First-principles data

* Cu4Si (I4/m): PBEsol modulus of rigidity 60 GPa, elastic modulus 160 GPa